DFT results

r2SCAN gives AlB₂P₂Sb (space group P3m1, #156) (remark: without LO-TO splitting) a highest-frequency Γ mode without LO–TO splitting of 701 cm^-1.

rev-vdW-DF2 predicts that HfTiS4 (space group P-3m1) has a computed band gap of 0.20 eV.

PBEsol gives Ba2CuO2Se (space group P4/mmm) a V/N of 19.5 Å³/atom.

PBEsol predicts that GeSi₈C (space group R3m, #160) has an electronic density of states near the Fermi level (within about 0.2 eV) of 0.087 states/eV per atom.

HSE06 predicts that GeHfO4 (space group C2221) has a computed direct gap Eg,dir of 6.172 eV.

HSE06 gives Ti2Au3Ag (space group P4mm) (remark: doubtful: it includes the strain energy of another functional's geometry) a formation enthalpy of -0.33 eV/atom.

PBEsol predicts that Al₂Cd₂O₅ (space group R3m, #160) has an elastic stiffness coefficient c33 of 327.0 GPa, an elastic stiffness coefficient c44 of 24.67 GPa, a Poisson's ratio (Voigt–Reuss–Hill average) of 0.396, a longitudinal sound velocity vl (polycrystalline) of 5.932 km s⁻¹, a speed of sound (shear waves, polycrystal) of 2.466 km s⁻¹ and a θD from elastic constants of 366.2 K.

r2SCAN predicts that VAlGe (space group P4/nmm, #129) has a ρ0λ along c of 42.12 10⁻¹⁶ Ω m².

PBEsol predicts that Cu₂SrSiS₄ (space group I4̄2m, #121) has an elastic stiffness coefficient c33 of 56.02 GPa, an elastic stiffness coefficient c44 of 25.99 GPa, a Poisson's ratio (Voigt–Reuss–Hill average) of 0.351, a longitudinal sound velocity vl (polycrystalline) of 4.857 km s⁻¹, a speed of sound (shear waves, polycrystal) of 2.325 km s⁻¹ and a θD from elastic constants of 290.9 K.

HSE06 predicts that Mg2Hg3Se3Te2 (space group R3m) (-3% biaxial strain in the (0001) plane) has a V/N of 29.6 Å³/atom.

r2SCAN gives PtRu (space group P4/mmm, #123) a V/N of 14.4 Å³/atom.

r2SCAN+SOC predicts that ordered Cd₀.₄Zn₀.₆Te (space group I4̄m2, #119) (shear strain of +2.4% between the [100] and [001] directions) has a computed direct gap Eg,dir of 1.130 eV. Measurements on Cd0.4Zn0.6Te (alloy, zincblende, F-43m) find an optical gap of 1.7 eV (film, direct, thermally evaporated, annealed at 400 C in Ar, UV-VIS-NIR spectroscopy).

HISS predicts that anti-CdI2-type dititanium oxide (space group P3̄m1, #164) (uniaxial strain ∥ [11̄00]: +2%, transverse dimensions constant) has an electronic density of states near the Fermi level (within about 0.2 eV) of 0.234 states/eV per atom, a mean carrier speed at the Fermi energy of 5.394 10⁵ m/s, an energy relative to the unstrained structure of 5.738 meV/atom and an axial stress under uniaxial loading (tensile positive) of 7.686 GPa.

SCAN+rVV10 gives InMg₂AgO₄ (space group I4̄2m, #121) an effective mass of electrons of 0.25 m_e.

optPBE-vdW gives ordered YTe₀.₇₅Se₁.₂₅ (space group Fmm2, #42) a V/N of 25.9 Å³/atom.

PBEsol gives BiNa₂Cs (space group Pmmn, #59) a V/N of 39.9 Å³/atom.

PET-OMat-S (machine-learned potential) gives AlCo₂La (space group R3̄m, #166) (in the LaPd₂Al lattice) a lowest optical phonon frequency at Γ (imaginary shown as negative) of 73.02 cm^-1.

PBEsol predicts that GaCuRhCa₂ (space group Imm2, #44) (under 0.5 GPa pressure) has a V/N of 19.9 Å³/atom.

SevenNet-0 (machine-learned potential) gives CoCuIn3 (space group P3m1) a formation enthalpy of 0.03 eV/atom.

HSE06 gives AgGa4AlTe8 (space group P-42m) a computed band gap of 0.96 eV.

PBEsol gives BaO (barium oxide) (space group P6₃/m, #176) a Voigt–Reuss–Hill shear modulus of 7.36 GPa, an E_VRH of 20.74 GPa, a total energy with respect to the P63/mmc structure of 116.8 meV/atom, a Poisson's ratio (Voigt–Reuss–Hill average) of 0.410 and a longitudinal sound velocity vl (polycrystalline) of 3.417 km s⁻¹. In the lab, BaO (rock salt, Fm-3m) shows a shear modulus of 35.37 GPa (298 K, adiabatic, Hill average of single-crystal constants, ultrasonic pulse), a Poisson's ratio of 0.297 (298 K, adiabatic, Hill average of single-crystal constants, ultrasonic pulse) and a longitudinal speed of sound of 4.528 km/s (296 K, adiabatic, Hill average of single-crystal constants, ultrasonic pulse).

PBEsol predicts that In3Al2As3P2 (space group R3m) has a bulk modulus K of 66 GPa.

r2SCAN+rVV10 predicts that IrCuHf₂ (space group Fm3̄m, #225) has an electronic density of states near the Fermi level (within about 0.2 eV) of 0.608 states/eV per atom.

SevenNet-0 (machine-learned potential) gives MgSO4 (space group I-4) a formation enthalpy of -1.96 eV/atom. Experiment gives MgSO4 (phase not stated) a formation enthalpy of -1278 kJ/mol (298 K).